Computed values

Cu atom dissolved interstitially in amorphous TiN, initially placed in the largest voids and relaxed, averaged over sites
functional: RPBE on r²SCAN geometries
remark: the same calculation in r2SCAN missed its lab check; a learned potential made the glass; the glass settled further at some sites; single hops understate the barrier to diffusion
barrier of the easiest single hop: 1.07 eV
solution energy at the easiest hop's saddle (against bulk Cu): 2.44 eV

an extra Mo atom in amorphous NbN, relaxed from the largest voids, mean over sites
functional: RPBE on r²SCAN geometries
remark: the same calculation in r2SCAN missed its lab check; a learned potential made the glass; the glass settled further at some sites; other atoms move most in some hops; single hops understate the barrier to diffusion
barrier of the easiest single hop: 1.59 eV
solution energy at the easiest hop's saddle (against bulk Mo): 2.57 eV

Ti atom dissolved interstitially in amorphous Ru80P20, initially placed in the largest voids and relaxed, averaged over sites
functional: RPBE on r²SCAN geometries
remark: the same calculation in r2SCAN missed its lab check; a learned potential made the glass; other atoms move most in some hops; single hops understate the barrier to diffusion
barrier of the easiest single hop: 1.65 eV

K atom dissolved interstitially in amorphous WN, initially placed in the largest voids and relaxed, averaged over sites
functional: r2SCAN
remark: this method missed its lab check; a learned potential made the glass; a lower path may be missing; some hops end in hardly any well; other atoms move most in some hops; single hops understate the barrier to diffusion
barrier of the easiest single hop: 3.36 eV
solution energy at the easiest hop's saddle (against bulk K): 4.47 eV

W atom dissolved interstitially in amorphous Ta2N, initially placed in the largest voids and relaxed, averaged over sites
functional: r2SCAN
remark: this method missed its lab check; a learned potential made the glass; the glass settled further at some sites; a lower path may be missing; single hops understate the barrier to diffusion
barrier of the easiest single hop: 2.07 eV
solution energy at the easiest hop's saddle (against bulk W): 2.69 eV

Rh atom dissolved interstitially in amorphous TiB2, initially placed in the largest voids and relaxed, averaged over sites
functional: PBEsol on r²SCAN geometries
remark: the same calculation in r2SCAN missed its lab check; a learned potential made the glass; the glass settled further at some sites; single hops understate the barrier to diffusion
barrier of the easiest single hop: 2.07 eV
solution energy at the easiest hop's saddle (against bulk Rh): 0.84 eV

Rh atom dissolved interstitially in amorphous Ru46W28N26, initially placed in the largest voids and relaxed, averaged over sites
functional: RPBE on r²SCAN geometries
remark: the same calculation in r2SCAN missed its lab check; a learned potential made the glass; the glass settled further at some sites; single hops understate the barrier to diffusion
barrier of the easiest single hop: 1.19 eV
solution energy at the easiest hop's saddle (against bulk Rh): 1.81 eV

Sn atom dissolved interstitially in amorphous Ta2N, initially placed in the largest voids and relaxed, averaged over sites
functional: PBEsol on r²SCAN geometries
remark: the same calculation in r2SCAN missed its lab check; a learned potential made the glass; the glass settled further at some sites; single hops understate the barrier to diffusion
barrier of the easiest single hop: 2.18 eV
solution energy at the easiest hop's saddle (against bulk Sn): 3.00 eV

W atom dissolved interstitially in amorphous Pd78Cu6Si16, initially placed in the largest voids and relaxed, averaged over sites
functional: RPBE on r²SCAN geometries
remark: the same calculation in r2SCAN missed its lab check; a learned potential made the glass; single hops understate the barrier to diffusion
barrier of the easiest single hop: 0.85 eV

In atom dissolved interstitially in amorphous Ta50Si20N30, initially placed in the largest voids and relaxed, averaged over sites
functional: RPBE on r²SCAN geometries
remark: the same calculation in r2SCAN missed its lab check; a learned potential made the glass; the glass settled further at some sites; single hops understate the barrier to diffusion
barrier of the easiest single hop: 1.96 eV
solution energy at the easiest hop's saddle (against bulk In): 3.76 eV

Ru atom dissolved interstitially in amorphous Ru50Ti50, initially placed in the largest voids and relaxed, averaged over sites
functional: r2SCAN
remark: this method missed its lab check; a learned potential made the glass; some hops don't start from their lowest state; the glass settled further at some sites; some hops end in hardly any well; single hops understate the barrier to diffusion
barrier of the easiest single hop: 1.03 eV

Zr atom dissolved interstitially in amorphous TaN, initially placed in the largest voids and relaxed, averaged over sites
functional: r2SCAN
remark: this method missed its lab check; a learned potential made the glass; single hops understate the barrier to diffusion
barrier of the easiest single hop: 2.62 eV
solution energy at the easiest hop's saddle (against bulk Zr): 1.50 eV

Ti atom dissolved interstitially in amorphous Ta2N, initially placed in the largest voids and relaxed, averaged over sites
functional: RPBE on r²SCAN geometries
remark: the same calculation in r2SCAN missed its lab check; a learned potential made the glass; the glass settled further at some sites; single hops understate the barrier to diffusion
barrier of the easiest single hop: 1.32 eV
solution energy at the easiest hop's saddle (against bulk Ti): 0.64 eV

Zn atom dissolved interstitially in amorphous Ti42C17N41, initially placed in the largest voids and relaxed, averaged over sites
functional: r2SCAN
remark: this method missed its lab check; a learned potential made the glass; single hops understate the barrier to diffusion
barrier of the easiest single hop: 0.84 eV
solution energy at the easiest hop's saddle (against bulk Zn): 1.39 eV

Mo atom dissolved interstitially in amorphous Ta2N, initially placed in the largest voids and relaxed, averaged over sites
functional: PBEsol on r²SCAN geometries
remark: the same calculation in r2SCAN missed its lab check; a learned potential made the glass; other atoms move most in some hops; some hops don't start from their lowest state; single hops understate the barrier to diffusion
barrier of the easiest single hop: 1.68 eV
solution energy at the easiest hop's saddle (against bulk Mo): 2.05 eV

an extra Ir atom in amorphous Ti47N33O20, relaxed from the largest voids, mean over sites
functional: r2SCAN
remark: this method missed its lab check; a learned potential made the glass; other atoms move most in some hops; single hops understate the barrier to diffusion
barrier of the easiest single hop: 1.66 eV
solution energy at the easiest hop's saddle (against bulk Ir): 2.85 eV

Ir atom dissolved interstitially in amorphous Ru37Ta37N26, initially placed in the largest voids and relaxed, averaged over sites
functional: PBEsol on r²SCAN geometries
remark: the same calculation in r2SCAN missed its lab check; a learned potential made the glass; single hops understate the barrier to diffusion
barrier of the easiest single hop: 1.58 eV
solution energy at the easiest hop's saddle (against bulk Ir): 2.51 eV

Mo atom dissolved interstitially in amorphous Ru70Ta30, initially placed in the largest voids and relaxed, averaged over sites
functional: RPBE on r²SCAN geometries
remark: the same calculation in r2SCAN missed its lab check; a learned potential made the glass; a lower path may be missing; single hops understate the barrier to diffusion
barrier of the easiest single hop: 1.83 eV

Pd atom dissolved interstitially in amorphous W2N, initially placed in the largest voids and relaxed, averaged over sites
functional: r2SCAN
remark: this method missed its lab check; a learned potential made the glass; single hops understate the barrier to diffusion
barrier of the easiest single hop: 1.76 eV
solution energy at the easiest hop's saddle (against bulk Pd): 2.13 eV

an extra W atom in amorphous Ta50C25N25, relaxed from the largest voids, mean over sites
functional: PBEsol on r²SCAN geometries
remark: the same calculation in r2SCAN missed its lab check; a learned potential made the glass; the glass settled further at some sites; single hops understate the barrier to diffusion
barrier of the easiest single hop: 2.46 eV
solution energy at the easiest hop's saddle (against bulk W): 2.77 eV

an extra W atom in amorphous TaC, relaxed from the largest voids, mean over sites
functional: PBEsol on r²SCAN geometries
remark: the same calculation in r2SCAN missed its lab check; a learned potential made the glass; a lower path may be missing; the glass settled further at some sites; single hops understate the barrier to diffusion
barrier of the easiest single hop: 2.14 eV
solution energy at the easiest hop's saddle (against bulk W): 1.44 eV

Rh atom dissolved interstitially in amorphous W64B20N16, initially placed in the largest voids and relaxed, averaged over sites
functional: r2SCAN
remark: this method missed its lab check; a learned potential made the glass; single hops understate the barrier to diffusion
barrier of the easiest single hop: 1.83 eV
solution energy at the easiest hop's saddle (against bulk Rh): 2.01 eV

Mo atom dissolved interstitially in amorphous TaC, initially placed in the largest voids and relaxed, averaged over sites
functional: r2SCAN
remark: this method missed its lab check; a learned potential made the glass; a lower path may be missing; the glass settled further at some sites; single hops understate the barrier to diffusion
barrier of the easiest single hop: 1.96 eV
solution energy at the easiest hop's saddle (against bulk Mo): 1.58 eV

W atom dissolved interstitially in amorphous Ru50Zr50, initially placed in the largest voids and relaxed, averaged over sites
functional: r2SCAN
remark: this method missed its lab check; a learned potential made the glass; other atoms move most in some hops; single hops understate the barrier to diffusion
barrier of the easiest single hop: 0.94 eV

W atom dissolved interstitially in amorphous TaB2, initially placed in the largest voids and relaxed, averaged over sites
functional: r2SCAN
remark: this method missed its lab check; a learned potential made the glass; the glass settled further at some sites; other atoms move most in some hops; single hops understate the barrier to diffusion
barrier of the easiest single hop: 2.93 eV
solution energy at the easiest hop's saddle (against bulk W): 3.56 eV

Mo atom dissolved interstitially in amorphous Cu50Zr50, initially placed in the largest voids and relaxed, averaged over sites
functional: PBEsol on r²SCAN geometries
remark: the same calculation in r2SCAN missed its lab check; a learned potential made the glass; single hops understate the barrier to diffusion
barrier of the easiest single hop: 0.99 eV

an extra Mo atom in amorphous Cu50Ta50, relaxed from the largest voids, mean over sites
functional: r2SCAN
remark: this method missed its lab check; a learned potential made the glass; single hops understate the barrier to diffusion
barrier of the easiest single hop: 0.97 eV

Cu atom dissolved interstitially in amorphous MoN, initially placed in the largest voids and relaxed, averaged over sites
functional: r2SCAN
remark: this method missed its lab check; a learned potential made the glass; some hops end in hardly any well; single hops understate the barrier to diffusion
barrier of the easiest single hop: 0.95 eV
solution energy at the easiest hop's saddle (against bulk Cu): 1.90 eV

Pt atom dissolved interstitially in amorphous TiN, initially placed in the largest voids and relaxed, averaged over sites
functional: PBEsol on r²SCAN geometries
remark: the same calculation in r2SCAN missed its lab check; a learned potential made the glass; other atoms move most in some hops; the glass settled further at some sites; single hops understate the barrier to diffusion
barrier of the easiest single hop: 1.81 eV
solution energy at the easiest hop's saddle (against bulk Pt): 2.27 eV

an extra Mo atom in amorphous WN, relaxed from the largest voids, mean over sites
functional: PBEsol on r²SCAN geometries
remark: the same calculation in r2SCAN missed its lab check; a learned potential made the glass; a lower path may be missing; other atoms move most in some hops; single hops understate the barrier to diffusion
barrier of the easiest single hop: 1.33 eV
solution energy at the easiest hop's saddle (against bulk Mo): 0.88 eV

Ti atom dissolved interstitially in amorphous Ta36Si14N50, initially placed in the largest voids and relaxed, averaged over sites
functional: PBEsol on r²SCAN geometries
remark: the same calculation in r2SCAN missed its lab check; a learned potential made the glass; the glass settled further at some sites; single hops understate the barrier to diffusion
barrier of the easiest single hop: 1.73 eV
solution energy at the easiest hop's saddle (against bulk Ti): -0.19 eV

La atom dissolved interstitially in amorphous Ta50Si20N30, initially placed in the largest voids and relaxed, averaged over sites
functional: RPBE on r²SCAN geometries
remark: the same calculation in r2SCAN missed its lab check; a learned potential made the glass; some hops end in hardly any well; single hops understate the barrier to diffusion
barrier of the easiest single hop: 1.25 eV
solution energy at the easiest hop's saddle (against bulk La): 2.32 eV